LiSc3Al2 in P-3m1 was studied in r²SCAN, where its volume per atom equals 19.8 Å^3/atom.

Rb2AgScF6 in Fm-3m was studied in HSE06, where its theoretical smallest direct band-gap energy Eg,dir equals 5.48 eV.

LiMnF4 in R3 was studied in r²SCAN+U, where its E_form equals -2.88 eV/atom.

Ba2MnPuO6 in Fm-3m was studied in r²SCAN+U, where its net magnetic moment μ equals 0.70 μB/atom.